DFT results

formula, space group, system, theory, result
Na3Ca2BiO6, Fddd, "(001) surface, 14.9 Å film", DFT-HSE06, mean distance to the nearest neighbour 2.219 Å; distance between the film's outermost nuclei 13.13 Å; shortest distance between two atoms 2.076 Å
Au2Ag, Cmcm, "(100) surface, 10.2 Å film", DFT-r2SCAN, mean distance to the nearest neighbour 2.856 Å; distance between the film's outermost nuclei 8.267 Å; shortest distance between two atoms 2.831 Å
K2NaGaAs2, -, "(010) film, about 7 Å thick, with Cs for the outermost K", DFT-PBEsol, mean distance to the nearest neighbour 2.903 Å; height between the outermost atoms 5.676 Å; distance from a replaced site to the nearest atom of the rest of the film 3.429 Å
BaNi2Si, -, "(100) film, about 10 Å thick, with Ca for the outermost Ba", DFT-PBEsol, mean distance to the nearest neighbour 2.449 Å; height between the outermost atoms 8.046 Å; distance from a replaced site to the nearest atom of the rest of the film 2.850 Å
Ca2MgAu, P4/mmm, "(110) surface, 7.6 Å film", DFT-r2SCAN, mean distance to the nearest neighbour 3.109 Å; distance between the film's outermost nuclei 5.139 Å; shortest distance between two atoms 2.956 Å
orthorhombic titanium gallium germanide Ti2GaGe3, Amm2, "(0 1 0) surface plane, 10.9 Å film", DFT-r2SCAN, mean distance to the nearest neighbour 2.584 Å; distance between the film's outermost nuclei 9.530 Å; shortest distance between two atoms 2.503 Å
hexagonal chromium molybdenum vanadium nitride Cr2MoVN4, P-6m2, "(11-20) surface plane, 4.1 Å film", DFT-r2SCAN, mean distance to the nearest neighbour 1.953 Å; distance between the film's outermost nuclei 2.689 Å; shortest distance between two atoms 1.885 Å
monoclinic FeCo2 intermetallic, C2/m, "(0 0 1) surface plane, 4.0 Å film", DFT-PBEsol, mean distance to the nearest neighbour 2.318 Å; distance between the film's outermost nuclei 2.013 Å; shortest distance between two atoms 2.301 Å
orthorhombic Mg2PtPd3 intermetallic, Cmmm, "(0 1 0) surface plane, 18.2 Å film", DFT-r2SCAN, mean distance to the nearest neighbour 2.720 Å; distance between the film's outermost nuclei 16.21 Å; shortest distance between two atoms 2.680 Å
monoclinic La3In2Ga2 intermetallic, C2/m, "(0 0 1) surface plane, 7.8 Å film", DFT-r2SCAN, mean distance to the nearest neighbour 2.877 Å; distance between the film's outermost nuclei 5.457 Å; shortest distance between two atoms 2.501 Å
FrK2NbO4, I-42m, "(100) surface, 13.0 Å film", DFT-HSE06, mean distance to the nearest neighbour 2.193 Å; distance between the film's outermost nuclei 11.46 Å; shortest distance between two atoms 1.824 Å
orthorhombic niobium tungsten ruthenium oxide Nb2WRuO8, Cmmm, "(0 1 0) surface plane, 10.3 Å film", DFT-r2SCAN, mean distance to the nearest neighbour 1.933 Å; distance between the film's outermost nuclei 9.492 Å; shortest distance between two atoms 1.829 Å
MgTiCuIn, -, "(110) film, about 11 Å thick, with Al for the outermost In", DFT-PBEsol, mean distance to the nearest neighbour 2.650 Å; height between the outermost atoms 8.945 Å; distance from a replaced site to the nearest atom of the rest of the film 2.835 Å
CaTaGe, P4/nmm, "(101) surface, 3.6 Å film", DFT-r2SCAN, mean distance to the nearest neighbour 2.766 Å; distance between the film's outermost nuclei 2.678 Å; shortest distance between two atoms 2.696 Å
tetragonal Ba8Mg intermetallic, I4/mmm, "(1 1 0) surface plane, 10.1 Å film", DFT-r2SCAN, mean distance to the nearest neighbour 4.033 Å; distance between the film's outermost nuclei 7.237 Å; shortest distance between two atoms 3.682 Å
tetragonal Nb6VPd intermetallic, I4/mmm, "(1 0 0) surface plane, 6.9 Å film", DFT-r2SCAN, mean distance to the nearest neighbour 2.717 Å; distance between the film's outermost nuclei 4.603 Å; shortest distance between two atoms 2.677 Å